DFT results

LDA run on Ta2VRh (space group P4/mmm) finished: heat of formation = -0.30 eV per atom
HSE06 run on ZrIn6 (space group Fm-3m) finished: heat of formation = -0.14 eV per atom
r2SCAN+SOC run on Ga3AlBN5 (space group R3m) (remark: doubtful: it includes the strain energy of another functional's geometry) finished: heat of formation = -0.74 eV per atom
MACE-MPA-0 (machine-learned potential) run on Au2ZnGeS4 (space group I-42m) finished: heat of formation = -0.22 eV per atom
r2SCAN run on BaMgGe (space group P4/nmm) finished: heat of formation = -0.64 eV per atom
r2SCAN+SOC run on Mg2PtZn (space group P4/mmm) finished: heat of formation = -0.50 eV per atom
BLYP run on K3Ta2PO9 (space group P-3m1) (remark: doubtful: it includes the strain energy of another functional's geometry) finished: heat of formation = -2.40 eV per atom
PBEsol run on CsRbAsBr5 (space group Imm2) finished: heat of formation = -1.28 eV per atom
r2SCAN run on SrSnHgO2Br2 (space group Cm) finished: heat of formation = -1.63 eV per atom
PBEsol run on CsMgAgS2 (space group Cmme) finished: heat of formation = -1.04 eV per atom
BEEF-vdW run on Ti4SiC2S (space group P-6m2) finished: heat of formation = -1.03 eV per atom
PBEsol run on Sc2Au2CdCu (space group I4/mmm) finished: heat of formation = -0.55 eV per atom
PBEsol run on Ba2SrCaO4 (space group P2/m) finished: heat of formation = -2.70 eV per atom
HSE06 run on CaPt2SiGe (space group I4mm) finished: heat of formation = -0.90 eV per atom
PET-OMat-S (machine-learned potential) run on SrCuBi (space group I4_1md) finished: heat of formation = -0.46 eV per atom
r2SCAN run on Ni3RhSi8 (space group Pm-3m) finished: heat of formation = -0.41 eV per atom